Formula; Symmetry; System; Theory; Remark; Result
the aqueous reaction H3PO4 + [SiF3(OAl(OH)3)]⁻ → SiF3(OP(O)(OH)2) + [Al(OH)4]⁻; -; undissociated molecules at 1 mol/L in pure water, no explicit solvent; PBE0-D3(BJ)/SMD//B3LYP-D4; checked against only a few measurements; reaction free energy at 25 °C 65.9 kJ/mol
a-In-Ga-O (cation ratio In:Ga = 1:1); -; "O atom (bonded to 1 In and 2 Ga; 2.96 Å from the defect) at an O vacancy holding one H (charge +1; as H on metal; the missing O was bonded to 1 In and 2 Ga; nearest metals Ga at 1.9 Å, In at 2.3 Å, Ga at 2.8 Å, In at 3.5 Å and In at 3.6 Å)"; DFT (r2SCAN); "not checked against measurements; a learned potential made the glass; without the cell's charged background, about 0.2 eV higher per unit of positive charge; with the core hole its sign may differ"; "initial-state O 1s core-level binding energy shift relative to the O average in the defect-free film -0.52 eV; ΔEB(O 1s, initial state) with respect to the same site in the defect-free cell -0.04 eV"
Pt2Al3; P-3m1; unsupported (0001) film with a thickness of 2.08 nm, made, 20 atomic layers, both faces Al-terminated and cut 0.97 Å above the next Pt layer, 300 K, current along [1-100]; DFT (r2SCAN); not checked against measurements; "ballistic electrical conductance per unit width with a rigid -0.2 eV shift of the Fermi level 13.6 G₀/nm; ballistic electrical conductance per unit width with a rigid -0.1 eV shift of the Fermi level 13.0 G₀/nm; ballistic electrical conductance per unit width with a rigid +0.1 eV shift of the Fermi level 11.7 G₀/nm; ballistic electrical conductance per unit width with a rigid +0.2 eV shift of the Fermi level 10.9 G₀/nm"
hafnon (hafnium silicate); -; point defect Mn_Hf, charge -2, spin 5/2, about D2d symmetry; hybrid DFT (HSE06); -; "integrated spin density summed over all Hf sites 0.01 electrons; integrated spin density summed over all Mn sites 4.69 electrons; integrated spin density summed over all O sites 0.28 electrons; integrated spin density summed over all Si sites 0.02 electrons"
baddeleyite (zirconia); -; C_O-C_O complex, charge +1, spin 1/2, on the O site with 3 Zr at a mean 2.09 Å and the O site with 3 Zr at a mean 2.09 Å, about C1 symmetry, nucleus: Zr with 6 O at 2.04 to 2.29 Å and 1 C at 2.36 Å, 3.27 Å from the atom with the most spin; r2SCAN on HSE06 geometries; -; spin density integrated over the atom's Voronoi cell 0.059 electrons
dissociation of adsorbed N2H4 into 2 adsorbed NH2 on Ir(211) at an acac precoverage of 1.6 nm⁻²; -; 1.82 nm² cell, acac: acetylacetonate; optB88-vdW//rev-vdW-DF2; "the same calculation in rev-vdW-DF2 missed its lab check on clean surfaces' barriers; the layer rearranges into a higher form than its reference, and a lower one may exist; the layer has a lower arrangement that the search missed; the search may have missed a lower arrangement of the layer"; Ea from the adsorbed reactant 0.28 eV
clean (010) face of orthorhombic NiSi (Pnma, shortest axis b); -; "surface Si atom (bonded to 4 Ni and Si, and to Pt of the adsorbate; 0.1 Å below the adsorbate-free surface's top heavy atom) beside reacted Pt(MeCp)Me3 (split into C2H6Pt (on Ni and Si), C6H7 (on Ni and Si) and CH3 (on Si)), coverage 0.89 per nm²"; RPBE ΔSCF on r2SCAN+rVV10 geometries; "its lab check passed, but had no case like this; the thin slab distorts; the surface is metastable, as it has a lower form; other products may be lower"; "EB(Si 2p3/2) (EF = 0, calibrated to one experimental line) 99.66 eV; XPS chemical shift of Si 2p3/2 from the substrate component -0.01 eV"
transition state of the gas-phase silylation Sc(Me-amd)Cp2 + Si2H6 → Sc(SiH3)Cp2 + SiH3N(C(CH3)(NCH3))(CH3); -; "singlet path; Me-amd: N,N'-dimethylacetamidinate"; ωB97X-D3(BJ); -; "length of the forming Si–N bond 1.79 Å; Mayer's bond order for the nascent silicon-nitrogen bond 0.91"